Computed values

TiPd2Au2 (C2/m); DFT (r2SCAN); mean net atomic charge of Ti from Bader analysis: 1.61 e; mean net atomic charge of Pd from Bader analysis: -0.32 e; mean net atomic charge of Au from Bader analysis: -0.49 e
CaMg4Ga2 (Cmmm); DFT (r2SCAN); mean net atomic charge of Ca from Bader analysis: 1.39 e; mean net atomic charge of Mg from Bader analysis: 0.84 e; mean net atomic charge of Ga from Bader analysis: -2.38 e
ZrRhPdAu (Pmmm); DFT (r2SCAN); mean net atomic charge of Zr from Bader analysis: 1.82 e; mean net atomic charge of Rh from Bader analysis: -0.60 e; mean net atomic charge of Pd from Bader analysis: -0.49 e; mean net atomic charge of Au from Bader analysis: -0.73 e
NdBr3 (Cmcm); r2SCAN+rVV10; mean net atomic charge of Nd from Bader analysis: 2.03 e; mean net atomic charge of Br from Bader analysis: -0.68 e
Cd5Te4Se (P3m1); r2SCAN+rVV10; mean net atomic charge of Cd from Bader analysis: 0.65 e; mean net atomic charge of Te from Bader analysis: -0.61 e; mean net atomic charge of Se from Bader analysis: -0.82 e
YPt3Zn2 (P63/mmc); DFT (r2SCAN); mean net atomic charge of Y from Bader analysis: 1.86 e; mean net atomic charge of Pt from Bader analysis: -0.96 e; mean net atomic charge of Zn from Bader analysis: 0.51 e
Ti2V4Zn3N3 (C2/c); DFT (r2SCAN); mean net atomic charge of Ti from Bader analysis: 1.45 e; mean net atomic charge of V from Bader analysis: 1.13 e; mean net atomic charge of Zn from Bader analysis: -0.69 e; mean net atomic charge of N from Bader analysis: -1.78 e
KTP-type KCr(PO4)F; r2SCAN+U; mean net atomic charge of K from Bader analysis: 0.89 e; mean net atomic charge of Cr from Bader analysis: 2.00 e; mean net atomic charge of P from Bader analysis: 3.88 e; mean net atomic charge of O from Bader analysis: -1.51 e; mean net atomic charge of F from Bader analysis: -0.75 e
MnTh2Se5 (C2/c); r2SCAN+rVV10; mean net atomic charge of Mn from Bader analysis: 1.15 e; mean net atomic charge of Th from Bader analysis: 2.25 e; mean net atomic charge of Se from Bader analysis: -1.13 e
Ni12As5 (I4/m); DFT (r2SCAN); mean net atomic charge of Ni from Bader analysis: 0.11 e; mean net atomic charge of As from Bader analysis: -0.26 e
La12In3Sn (P4/mmm); DFT (r2SCAN); mean net atomic charge of La from Bader analysis: 0.59 e; mean net atomic charge of In from Bader analysis: -1.75 e; mean net atomic charge of Sn from Bader analysis: -1.85 e
La3Pt4In2Ge2 (P-3m1); DFT (r2SCAN); mean net atomic charge of La from Bader analysis: 1.63 e; mean net atomic charge of Pt from Bader analysis: -1.34 e; mean net atomic charge of In from Bader analysis: 0.56 e; mean net atomic charge of Ge from Bader analysis: -0.34 e